Calculations on ordered W0.5Mo0.5N (P63/mmc, No. 194) (biaxially strained by +1.5% in the (0001) plane) with PBEsol yield a volume of 10.1 Å³ per atom.